Computed values

The complex formed by the H interstitial and a Sc-on-Hf substitution in HfO2 [Pca21, No. 29] (charge -1, spin 1/2, about C1 symmetry, nucleus: Hf with 7 O at 2.05 to 2.30 Å and 1 H at 2.32 Å, 2.32 Å from the atom with the most spin) was studied in HSE06 (remark: hardly checked against measurements for such a metal; this charge is never the stable one; the electron may be partly the host's own; the orbital term is left out, and may be large; the isotropic part lacks core polarization), where its hafnium-177 hyperfine interaction tensor eigenvalue closest to zero equals -3.99 MHz, its ¹⁷⁷Hf principal hyperfine coupling constant (middle by magnitude) equals -12.2 MHz and its ¹⁷⁷Hf principal hyperfine coupling constant (largest in magnitude) equals -13.7 MHz.